Computed values

PbZrO3 [Amm2] (+3% shear strain between [100] and [010]) was studied in EV93, where its harmonic mean of the directional hole effective masses equals 0.655 mₑ.
As4Se2S3 [No. 15] was studied in DFT (LDA) (remark: doubtful), where its optical constant k at λ = 589 nm equals 1.379.
AuTa [No. 67] was studied in DFT (LDA), where its E_f equals -0.12 eV atom⁻¹.
Within DFT (r2SCAN), RuMn [No. 74] is found to have a net spin moment of 1.82 μB/atom.
Within DFT (PBEsol), RbAuF6 [R-3m] is found to have a volume per atom of 16.6 Å3/atom.
Within PET-OMat-S (machine-learned potential), RuZr15 [No. 221] is found to have a bulk modulus K of 84 GPa.
Within HSEsol, CdBa2F6 [No. 139] (using the Ba2MgF6 cell parameters) is found to have a calculated lowest direct bandgap of 7.505 eV.
Within PET-OMat-S (machine-learned potential), AlSmH6 [No. 166] is found to have a shear modulus (VRH average) of 49.13 GPa, a Hill Young's modulus E_H of 120.2 GPa, an elastic constant C11 of 140.2 GPa, an elastic constant C12 of 28.56 GPa, an elastic constant C13 of 23.93 GPa and an elastic constant C33 of 231.2 GPa.
Ru3Ta [No. 139] (using the TaAl3 cell parameters) was studied in OFR2, where its electronic density of states near the Fermi level (within about 0.2 eV) equals 1.241 states/eV per atom and its average Fermi velocity equals 3.640 10⁵ m/s.
ZrTaSn2S8 [P2/m] (-1.2% biaxial strain in the (100) plane) was studied in SCAN+rVV10, where its volume per atom equals 22.3 Å3/atom.
Co7Cu5 [No. 156] was studied in DFT (LDA), where its net spin moment equals 0.88 μB/atom.
Within BEEF-vdW, Ti2TeSe [P-6m2] is found to have a calculated energy gap of 0.00 eV.
Within MACE-MPA-0 (machine-learned potential), ZnBaGe2O6 [No. 148] is found to have a shear modulus (VRH average) of 38.54 GPa, a Hill Young's modulus E_H of 102.5 GPa, an elastic constant C11 of 220.8 GPa, an elastic constant C12 of 88.14 GPa, an elastic constant C13 of 34.75 GPa and an elastic constant C33 of 168.4 GPa.
Within DFT (r2SCAN), Ag6ZnGa [P-6m2] is found to have a calculated energy gap of 0.00 eV.
Within HSE12, Cu8W [No. 139] is found to have a volume per atom of 12.6 Å3/atom.
TiYBr6 [No. 225] was studied in SevenNet-l3i5 (machine-learned potential), where its E_f equals -1.54 eV atom⁻¹.